Computed values

According to LDA, the (001) surface plane of Na4ZnCdS4 (I222, No. 23) (slab thickness = 16.3 Å) (remark: doubtful: it includes the strain energy of another functional's geometry) has a surface energy of 0.44 J m-2.

According to GGA-PBE, the (110) surface plane of L10 PdAu (slab thickness = 6.0 Å) (remark: doubtful: it includes the strain energy of another functional's geometry) has a surface energy of 1.28 J m-2.